We ran DFT (LDA) on MoSi (P4/nmm) and found that its DOS near E_F (about ±0.2 eV) is 0.368 states/eV per atom, its mean Fermi speed is 4.273 10⁵ m/s, its unscreened plasma energy averaged over polarisation directions is 3.794 eV, its ω_p (basal plane) is 3.919 eV, its c-axis Drude plasma frequency is 3.530 eV and its product of resistivity and electron mean free path, averaged over directions is 17.59 10⁻¹⁶ Ω m².

We ran rMS-RPBEl on PbSi3 (C2/m) and found that its DOS near E_F (about ±0.2 eV) is 0.060 states/eV per atom.